Calculated properties

Task: estimate the DFT-PBEsol result for cubic SnSi3C4 [P-43m].
Answer: E_form 0.10 eV per atom

Q: What does DFT (LDA) give for the (110) face of monoclinic CaBrCl [P2/m] (3.5 Å thick)?
A: The E_vac − E_CBM is 2.22 eV.

Task: estimate the PBE+D3(BJ) result for a 2D slab of orthorhombic ZrTe5 [Cmcm] (layer count 2).
Answer: cleaving energy 0.38 J m-2

Task: estimate the SevenNet-0 (machine-learned potential) result for the (100) face of tetragonal WGeSi [I4mm] (8.1 Å thick).
Answer: surface energy per unit area 1.45 J m-2